Computed values

SrMnSb2 [P4/nmm], (101) surface, 4.1 Å film by PBEsol (remark: not the ground state) -> total magnetic moment per atom 0.91 μB/atom
GaAl7P7As [Cm], Sn substituting for Al (site 1 of 7), 1 in 14 by rev-vdW-DF2 (remark: doubtful: the cell isn't fully relaxed) -> substitution energy 2.29 eV